Simulation summary

When the aqueous [RuO(C₂O₄)(H₂O)₃] complex (octahedral, triplet, ligand bound by 2 carboxyl O; ligand, in any protonation state: oxalate) is calculated with ωB97M-V/SMD//B3LYP-D4 with no outer waters, the Ru–O(carboxyl) Wiberg bond index is 0.44, the Wiberg bond index for Ru–O(oxido) is 1.63, the minimum Ru–water Wiberg bond order is 0.18 and the largest Ru–water Wiberg bond order is 0.28.